cubic yttrium sesquioxide, Zr_Y-V_O associate, charge +1, on the Y site with 6 O at 2.25 to 2.33 Å, atom: O with 1 Zr at 2.08 Å and 3 Y at 2.33 to 2.39 Å, 2.1 Å from the defect by r²SCAN => ground-state Bader charge of O -1.45 e, O Bader charge variation ΔQ with respect to the perfect lattice 0.02 e